LDA predicts that CdCa2GeO5 (No. 25) (applied [100]–[001] shear of +1.5%) has a calculated minimum vertical band gap of 1.829 eV.

PBEsol predicts that ordered MnS0.5Se0.5 (No. 156) (+0.8% isotropic strain within the (10-10) plane) (remark: not the ground state) has a net magnetization of 2.45 μB/atom.

GLLB-SC gives tetragonal BaTiO3 (P4mm) (+0.75% biaxial strain in the (100) plane) a calculated band-gap energy of 3.83 eV. In the lab, BaTiO3 (P4mm) shows a band gap of 3.3 eV (n-type).

PBEsol predicts that ordered CdS0.5Se0.5 (No. 24) has a calculated band-gap energy of 0.70 eV.